Calculated properties

DFT (LDA) gives orthorhombic BePbSSe (No. 25) an electronic density of states near the Fermi level (within about 0.2 eV) of 0.095 states/eV per atom.